Simulation summary

r2SCAN+rVV10 predicts that Cd3PbS4 (space group Pm-3m) has a DOS within ~0.4 eV of E_F of 0.105 states/eV per atom and a mixing energy relative to PbS and CdS in the Fm-3m structure of 61.46 meV/atom. HSE06 predicts that neutral V(Pt) in hexagonal Pt2YGe (space group P6_3/mmc) (periodic cell with 32 atoms) has a DOS within ~0.4 eV of E_F of 0.311 states/eV per atom. LDA gives Mg(Si) in hexagonal silica (space group P6_322) (25% Mg doping) a M_tot per cell of 2 μ_B and a highest spin magnetic moment among all atomic sites of 0.441 μ_B. HSE06 predicts that the (001) surface of Zr3NbN3 (space group Cmcm) (6.9 Å film) has a theoretical bandgap of 0.0 eV. r2SCAN+D3(BJ) predicts that neutral S(Sn) in hexagonal SnNb3S6 (space group P6_322) (40-atom supercell, elemental reference states) has an energy of formation of 2.3 eV. OFR2 gives hexagonal aluminum diboride (space group P6/mmm) a DOS within ~0.4 eV of E_F of 0.126 states/eV per atom. PET-OMat-S (machine-learned potential) predicts that orthorhombic ZnNi2SrF8 (space group Cmmm) has a minimum optical phonon frequency ω_min at the Γ point (imaginary modes negative) of 23.64 1/cm. MS0 predicts that monoclinic AlCuSeTe (space group Cc) has a formation energy from the elements of -0.5 eV/atom. PBEsol gives Nb(V) in A15 PtV3 (site fraction 1/24) a DOS within ~0.4 eV of E_F of 1.226 states/eV per atom. LDA predicts that orthorhombic AlNb5 (space group Cmmm) (remark: doubtful: it includes the strain energy of another functional's geometry) has a formation energy from the elements of -0.1 eV/atom. HSE06 predicts that Cu substituting for Au in Mg3Au (space group P63cm) (1 in 6) has a substitutional energy of 1.5 eV. When undoped Cu2ZnGeS4 (wurtz-stannite, Pmn21) is measured, the band gap is 2.14 eV (indirect, E parallel to b, extrapolated to 0 K, polarised optical absorption). r²SCAN gives Sn(Ge) in wurtzite-stannite copper zinc germanium sulfide (space group Pmn2_1) (site fraction 1/4) a theoretical largest E_g near the Fermi energy of 0.763 eV and a theoretical occupied-unoccupied gap of 0.763 eV.